Calculated properties

r²SCAN predicts that SrRh<sub>2</sub>Ge<sub>4</sub> (P4/mmm) has an energy of formation of -0.38 eV per atom.
r2SCAN+DMFT at 600 K with a fixed double counting gives Nb<sub>5</sub>S<sub>2</sub> (I4/mmm) a magnetic ions' share of the states at the poorer edge of the gap by DMFT, taken as 0 if there is no gap or a wide band sets it of 0.00 %.
r²SCAN gives SrInRuO<sub>5</sub> (Pbam) a volume of 13.7 Å³ per atom.
r2SCAN+rVV10 gives SiN<sub>2</sub>O<sub>7</sub> (P1) (remark: the magnetic order is undecided) a largest atomic moment of 0.57 μB and a magnetisation of 0.00 T.
r2SCAN+U predicts that Zn<sub>2</sub>V<sub>4</sub>O<sub>9</sub> (P-1) has a net moment of 0.40 μB per atom.
r²SCAN gives a (210) slab of BaTl$_{2}$GeTe$_{4}$ (P$\bar{4}$2$_{1}$c) (remark: perhaps lowered by a distortion) a surface energy of 0.22 J/m².
spin-polarised G0W0@HSE06 gives Li7Nb2O9 (P-1) (start: HSE06) a margin from the conduction edge up to the lowest empty d level by G0W0 from HSE06 of 2.54 eV.
r²SCAN predicts that FeRu<sub>3</sub> (P6<sub>3</sub>/mmc) has a shear modulus of 146 GPa and a Young's modulus of 370 GPa.
r²SCAN predicts that Hf25Zr6FeC32 (Pm-3m) has a bulk modulus of 238 GPa.
r2SCAN+rVV10 predicts that ZnFeAl<sub>2</sub>Te<sub>6</sub> (P1) has a volume of 30.3 Å³ per atom.
r²SCAN predicts that Fe<sub>2</sub>ZnGa<sub>4</sub> (I4/mmm) has a net moment of 0.00 μB per atom.
r²SCAN gives Ca<sub>8</sub>SnO<sub>10</sub> (Pmma) (spin polarization neglected) a computed band gap of 2.75 eV.
r2SCAN+D4 gives the (101) surface of As2Se3 (C2/m) a surface energy of 0.22 J/m².
r²SCAN gives a (21-31)-oriented surface of NiAs-type nickel antimonide (spin polarization neglected) a surface energy of 1.01 J/m².
r²SCAN predicts that Y<sub>2</sub>Sc<sub>3</sub>Ni<sub>3</sub> (P4/mmm) has an energy of formation of -0.30 eV per atom.
HSE06 predicts that gallium vanadate (P3<sub>1</sub>21) has a computed least direct gap of 5.39 eV, a density of 3.06 g/cm³ and an energy above competing phases of -22 meV/atom.
r2SCAN+rVV10 gives RePdP<sub>2</sub> (P2/m) an energy of formation of -0.38 eV per atom.
r²SCAN gives SrMnO<sub>2</sub> (P6<sub>3</sub>mc) a density of 4.68 g/cm³, an energy above competing phases of 166 meV/atom and a cohesive energy of 5.00 eV/atom.
HSE06 gives NaCaY<sub>2</sub>Mn<sub>2</sub>Zr<sub>2</sub>O<sub>12</sub> (Cc) a computed least direct gap of 1.66 eV.
r2SCAN+rVV10 gives Cu<sub>3</sub>Si<sub>2</sub>Bi<sub>3</sub> (P1) an energy of formation of 0.04 eV per atom.
GGA-PBEsol predicts that Co<sub>4</sub>Pd<sub>6</sub>Pt<sub>4</sub>Be (I4/mmm) has a bulk modulus of 228 GPa.
r²SCAN predicts that Hf<sub>3</sub>WN<sub>6</sub> (R-3) has a computed least direct gap of 1.76 eV.
r²SCAN predicts that TlGeSe<sub>3</sub> (Cc) has a density of 5.52 g/cm³, an energy above competing phases of 29 meV/atom and a cohesive energy of 3.06 eV/atom.
r2SCAN+rVV10 predicts that a (10-2)-oriented surface of NaTlBr<sub>4</sub> (P2<sub>1</sub>/c) has a surface energy of 0.18 J/m².
r2SCAN+rVV10 predicts that InSbO3 (P21) has a density of 6.29 g/cm³, an energy above competing phases of 6 meV/atom and a cohesive energy of 4.47 eV/atom.
r2SCAN+U predicts that NiScO<sub>3</sub> (Cmcm) has a volume of 10.7 Å³ per atom.
a test of r2SCAN+U's magnetic order (no splitting calculated) predicts that V<sub>3</sub>As<sub>2</sub>O<sub>9</sub> (P4bm) has a mean altermagnetic splitting in HSE06 of 0.000 eV.
GGA-PBEsol gives V3W2C3 (I4/mmm) a shear modulus of 126.3 GPa and a Young's modulus of 333 GPa.
r2SCAN+rVV10 gives SmAgUO<sub>5</sub> (P-1) a density of 7.96 g/cm³ and an energy above competing phases of 28 meV/atom.
r2SCAN+rVV10 predicts that Y2ZrGeTe6 (C2/m) has a computed least direct gap of 1.13 eV.
the learned potential PET-MAD, at its own relaxed structure and not DFT's predicts that Hf<sub>2</sub>ZrN<sub>4</sub> (Cmcm) has a volume in a learned potential, at its own relaxed structure of 11.88 Å³ per atom, a formation energy in a learned potential, at its own relaxed structures of -1.892 eV per atom and an energy above rivals in a learned potential, at its own relaxed structures of -18 meV per atom.
r²SCAN gives Mn<sub>9</sub>Ga<sub>5</sub>Al<sub>2</sub> (P4/mmm) an energy of formation of -0.23 eV per atom.